First-principles data

## Ti3Ni (Imm2), Co substituting for Ni, 1 in 9
PBEsol results
DOS within ~0.4 eV of EF: 1.190 states/eV per atom

## Ga2Al3As4Sb (Imm2), (010) surface, 8.2 Å film
HSE06 results
γ_surf: 0.69 J m-2